Computed values

At the r²SCAN level, the 108 O atoms in amorphous indium gallium oxide with an atomic In:Ga ratio of 2:1 (defect-free, quenched sample 4) (remark: not checked against measurements; a learned potential made the glass) shows a SD over atoms of the O 1s chemical shift (initial state) of 0.33 eV, a lowest initial-state O 1s BE shift relative to the site average of -0.67 eV and a most positive initial-state O 1s chemical shift from the average binding energy of these oxygen atoms of 0.60 eV.
At the r²SCAN level, the 78 O atoms in amorphous indium zinc oxide with an atomic In:Zn ratio of 1:5 (defect-free, quenched sample 4) (remark: not checked against measurements; a learned potential made the glass) shows a SD over atoms of the O 1s chemical shift (initial state) of 0.29 eV, a lowest initial-state O 1s BE shift relative to the site average of -0.63 eV and a most positive initial-state O 1s chemical shift from the average binding energy of these oxygen atoms of 0.67 eV.